Computed values

| formula | symmetry | system | functional | remark | energy of formation [eV/atom] | measured |
|---|---|---|---|---|---|---|
| RuPd3GeSi3 | R3 | - | DFT-r2SCAN | doubtful: it includes the strain energy of another functional's geometry | -0.37 | - |
| Li2GeSe3 | Imm2 | - | DFT (LDA) | doubtful: it includes the strain energy of another functional's geometry | -0.74 | - |
| Hf4TaC5 | I4/m | - | PET-OMat-S (machine-learned potential) | - | -0.97 | - |
| anti-La2O3-type Mg3N2 | - | - | PET-OMAD-S (machine-learned potential) | - | -0.72 | Mg3N2 (cubic, Ia-3): formation enthalpy -461 kJ/mol |
| Ge2H2Cl4 | No. 14 | - | HSE06+D3(BJ) | doubtful: it includes the strain energy of another functional's geometry | -0.66 | - |
| KLaTi2O6 | Fm-3m | - | MACE-MPA-0 (machine-learned potential) | - | -3.15 | - |
| Al2Cu2Se2TeS | No. 1 | - | DFT-r2SCAN | - | -0.71 | - |
| potassium palladium magnesium chloride K2PdMg2Cl8 | No. 12 | - | PET-OMat-S (machine-learned potential) | - | -1.70 | - |
| ordered Mg0.75Cd0.25O | No. 166 | - | SevenNet-0 (machine-learned potential) | - | -2.27 | - |
| Hf-Re-Rh compound Hf2ReRh | No. 123 | - | PET-OMat-S (machine-learned potential) | - | -0.71 | - |
| Al-W compound Al2W3 | No. 166 | - | RPA@r²SCAN | - | 0.05 | - |
| Cu2GeO3 | No. 44 | - | RPA@r²SCAN | - | -1.04 | - |
| PbGa2Ir4Sr4Ge | No. 107 | - | DFT-r2SCAN | - | -0.54 | - |
| SrNiSn2Ge | I4mm | - | DFT-r2SCAN | - | -0.45 | - |
| Cd2CaAsSb | No. 156 | - | DFT-r2SCAN | - | -0.65 | - |
| Ti-V-W compound TiV3W8 | No. 115 | - | DFT-r2SCAN | - | 0.32 | - |
| Nb2CSe2 | No. 164 | - | optB88-vdW | - | -0.86 | - |
| InPS2Se2 | No. 1 | - | RPA@r²SCAN | doubtful: it includes the strain energy of another functional's geometry | -0.44 | - |
| Mg3Cd2Zn3O8 | Cm | - | DFT (LDA) | doubtful: it includes the strain energy of another functional's geometry | -1.88 | - |
| strontium copper magnesium fluoride SrCuMg2F8 | No. 65 | - | DFT-PBEsol | - | -3.05 | - |
| cesium mercury gallium telluride CsHg2GaTe4 | No. 23 | - | PET-OMat-S (machine-learned potential) | - | -0.44 | - |
| CaH2Se2 | No. 164 | - | RPA@r²SCAN | - | -0.85 | - |
| indium gallium phosphide InGa6P7 | No. 146 | - | TM | doubtful: it includes the strain energy of another functional's geometry | -0.33 | - |
| Ti-Pd-Sn compound Ti6PdSn | No. 147 | - | PET-OMat-S (machine-learned potential) | - | -0.34 | - |
| Co4Ga | I4/m | spins ferromagnetic | DFT-HSE06 | doubtful: it includes the strain energy of another functional's geometry | -0.16 | - |
| Sc-Pd-Au compound Sc2Pd3Au4 | No. 12 | - | DFT-r2SCAN | - | -0.72 | - |
| Cd3MgSe2Te2 | No. 156 | - | r²SCAN+D3(BJ) | doubtful: it includes the strain energy of another functional's geometry | -0.73 | - |
| Sr3Bi2Se6 | R-3m | - | MACE-MPA-0+D3(BJ) (machine-learned potential) | - | -1.36 | - |
| Si5C2Ge3 | R3m | - | MACE-MPA-0 (machine-learned potential) | - | 0.31 | - |
| Ta-Pd-In compound TaPd2In | No. 123 | - | vdW-DF-cx | - | -0.30 | - |
| Mn2Ba6N6O | No. 148 | - | MS-PBEl | doubtful: it includes the strain energy of another functional's geometry | -0.87 | - |
| beryllium osmium silicide BeOsSi | No. 107 | - | RPA@r²SCAN | - | -0.47 | - |